Computed values

Calculations on Ga4BAs5 (R3m, rhombohedral) (+0.5% [11-20] uniaxial strain) with GFN1-xTB (tight binding) yield a volume per atom of 21.8 Å³/atom.
Calculations on ordered In0.25Al0.75Sb (P3m1, trigonal) (+2% (11-20) biaxial strain) with hybrid DFT (HSE06) yield a volume per atom of 31.6 Å³/atom.